DFT results

- cubic GaAs, Ru in an interstitial position (Ru(i)), minimum-energy configuration at every charge state: DD-r²SCAN (+2/+1) double donor level above the valence band 0.22 eV, dε(+2/+1)/dP, referenced to the VBM 2 meV/GPa, pressure derivative of the (+2/+1) level depth below the conduction-band minimum 112 meV/GPa
- 2H-MoS2 in P63/mmc, Sn on S's site: G₀W₀@r²SCAN + r²SCAN+rVV10 relaxation energies (remark: not converged with the cell's size; not checked against measurements) (-1/-2) double acceptor level above the valence band 1.07 eV
- monoclinic HfO2 in P21/c, vacancy of Hf, net spin 0 μB at charge -2 and 1 μB at charge -3, in a metastable form at charge -2: DD-r²SCAN (remark: one charge is never the lowest (negative U)) (-2/-3) triple acceptor level above the valence band 1.95 eV, (-2/-3) triple acceptor level below the conduction band 4.63 eV
- Ga1 In1 O4 Zn1 in P2/m, Zn on the In site (ZnIn), ordered cation arrangement, at the In site with 6 O nearest neighbours, mean distance 2.19 Å, net magnetization 1 μB in charge state 0 and 0 μB in charge state -1, metastable structure in charge state -1: r2SCAN meta-GGA (remark: this method missed its lab check) (0/-1) acceptor level above the valence band 0.22 eV, (0/-1) acceptor level below the conduction band 1.57 eV
- wurtzite GaN, Mo in an interstitial position (Mo(i)), M_tot = 0 μ_B at q = +4, M_tot = 1 μ_B at q = +3, metastable state at q = +3: DD-r²SCAN (remark: a lower electronic state was found) (+4/+3) transition level above the valence band 1.13 eV, (+4/+3) transition level below the conduction band 2.56 eV
- wurtzite AlN, W-for-Al substitution (WAl): HSE06 hybrid DFT (remark: spin-orbit coupling matters here, and is left out; less sure for a partly filled d or f shell; the host's gap may be too narrow) (0/-1) acceptor level above the valence band 4.65 eV, (0/-1) acceptor level below the conduction band 0.94 eV, (-1/-2) double acceptor level above the valence band 5.11 eV, (-1/-2) double acceptor level below the conduction band 0.48 eV
- CuAu-I ordered InGaAs2 in P-4m2, Si on In's site next to interstitial H, an ordered alloy, in its lowest form at each charge: HSE06 hybrid DFT (remark: the pair may not be bound; not checked against measurements) (+2/0) transition level above the valence band 0.35 eV, dε(+2/0)/dP, referenced to the VBM -49 meV/GPa, pressure derivative of the (+2/0) level depth below the conduction-band minimum 153 meV/GPa
- corundum (Al2O3), Rh in an interstitial position (Rh(i)), spin state with total moment 1 μB for defect charge 0 and 0 μB for defect charge -1: DD-r²SCAN (0/-1) acceptor level above the valence band 7.17 eV, (0/-1) acceptor level below the conduction band 2.98 eV